Crystal	System	Theory	Remark	Result
a-Y$_2$Si$_2$O$_7$	reaction Y-O + H2O → Y-OH + H-O of one molecule with one Y-O bond, for one 2.31 Å Y–O linkage taken as typical, its attacked Y having 7 bonds to O and its outgoing O having 1 to Si and 2 to Y, at 87° and 127° to the linkage	PBE0-D3(BJ) on r2SCAN+rVV10 geometries	a learned potential made the glass; the highest of 2 saddles; the H passes by way of another atom; the attacked bond doesn't fully break	theoretical E$_g$ (Γ point, TS) 6.42 eV
amorphous H$_{12}$Si$_{108}$ (a-Si:H, 10 at.% H)	reaction Si-Si + HF → Si-F + H-Si of one molecule with one Si-Si bond, at one 2.43 Å bond picked for a low product, with the attacked Si bonded to 4 Si, and the leaving Si to 4 Si at angles of 62°, 91° and 119° to the bond	PBE0-D3(BJ) on r2SCAN+rVV10 geometries	a learned potential made the glass; the highest of 2 saddles	theoretical E$_g$ (Γ point, TS) 2.21 eV
non-crystalline SiOₓ of composition x = 1.75 (Si$_{40}$O$_{70}$ cell)	reaction Si-Si + HF → Si-F + H-Si of one molecule with one Si-Si bond, at one 2.29 Å bond selected for low transition-state energy, attacked Si coordinated by 3 O and 1 Si, leaving Si by 3 O and 1 Si, its other bonds at 100°, 109° and 120° to the breaking bond	r2SCAN+rVV10	the glass is a bond-switching model	theoretical Γ-point band gap of the cell before the molecule is introduced 5.02 eV; theoretical reactant-state energy gap of the cell at the Gamma point (molecule alongside) 4.98 eV; theoretical E$_g$ (Γ point, TS) 4.96 eV; theoretical zone-centre energy gap of the cell at the product geometry 4.99 eV
a-SiC:H (42 at.% H, Si$_{40}$C$_{44}$H$_{60}$)	reaction Si-Si + H2 → Si-H + H-Si of one molecule with one Si-Si bond, at one 2.29 Å bond picked for a low transition state, with the attacked Si bonded to 2 C and 2 Si, and the leaving Si to 1 H, 2 C and 1 Si at angles of 94°, 107° and 116° to the bond	PBE0-D3(BJ) on r2SCAN+rVV10 geometries	the glass is a bond-switching model	theoretical Γ-point band gap of the cell before the molecule is introduced 4.35 eV; theoretical reactant-state energy gap of the cell at the Gamma point (molecule alongside) 4.38 eV; theoretical E$_g$ (Γ point, TS) 4.34 eV; theoretical zone-centre energy gap of the cell at the product geometry 4.81 eV
silicon-rich hydrogenated amorphous silicon nitride (SiN:H) with 13% H (modelled as Si52N56H16)	reaction Si-N + H2 → Si-H + H-N of one molecule with one Si-N bond, at one 1.85 Å bond picked for a low transition state, with the attacked Si bonded to 4 N, and the leaving N to 3 Si at angles of 110° and 131° to the bond	PBE0-D3(BJ) on r2SCAN+rVV10 geometries	the glass is a bond-switching model	theoretical Γ-point band gap of the cell before the molecule is introduced 4.08 eV; theoretical reactant-state energy gap of the cell at the Gamma point (molecule alongside) 4.08 eV; theoretical E$_g$ (Γ point, TS) 4.00 eV; theoretical zone-centre energy gap of the cell at the product geometry 4.05 eV
amorphous SiCN:H dielectric whose H atomic fraction is 39% (represented by Si$_{36}$N$_{22}$C$_{28}$H$_{54}$)	reaction Si-N + H2O → Si-OH + H-N of one molecule with one Si-N bond, one site chosen for a low TS, d(Si–N) = 1.77 Å, neighbors: 2 N + 2 C (attacked Si), 1 H + 2 Si (leaving N), angles to the bond at N = 116°, 118°	PBE0-D3(BJ) on r2SCAN+rVV10 geometries	the glass is a bond-switching model	theoretical Γ-point band gap of the cell before the molecule is introduced 5.49 eV; theoretical reactant-state energy gap of the cell at the Gamma point (molecule alongside) 5.59 eV; theoretical zone-centre energy gap of the cell at the product geometry 5.60 eV
amorphous Zr2Al2O7	reaction Al-O + NH3 → Al-NH2 + H-O of one molecule with one Al-O bond, at one 1.78 Å bond picked as typical, with the attacked Al bonded to 5 O, and the leaving O to 2 Al and 1 Zr at angles of 95° and 136° to the bond	r2SCAN+rVV10	a learned potential made the glass	theoretical Γ-point band gap of the cell before the molecule is introduced 4.17 eV; theoretical reactant-state energy gap of the cell at the Gamma point (molecule alongside) 4.10 eV
amorphous SiO2	reaction Si-O + HBr → Si-Br + H-O of one molecule with one Si-O bond, at one 1.64 Å bond picked for a low transition state, with the attacked Si bonded to 4 O, and the leaving O to 2 Si at an angle of 128° to the bond	r2SCAN+rVV10	a learned potential made the glass	theoretical Γ-point band gap of the cell before the molecule is introduced 6.23 eV; theoretical reactant-state energy gap of the cell at the Gamma point (molecule alongside) 5.32 eV; theoretical E$_g$ (Γ point, TS) 4.71 eV; theoretical zone-centre energy gap of the cell at the product geometry 5.47 eV